Simulation summary

gas-phase dissociation BCl2(OtBu) → BCl2 + OtBu / ωB97M-V//ωB97X-D3(BJ) (remark: not checked against measurements) / bond dissociation energy at 0 K: 5.89 eV